Computed values

Compound, System, Method, ¹¹B nuclear quadrupole coupling eQV_zz/h [MHz], Voronoi atomic spin population ρ [electrons], p-projected spin magnetization within the atom's PAW sphere [electrons]
zinc-blende BN, "B vacancy, charge -2, spin 1/2, about C3v symmetry, nucleus: B with 4 N at 1.56 to 1.57 Å, 2.86 Å from the atom with the most spin, mean of 3 alike", HSE06, 0.08, -0.002, -0.001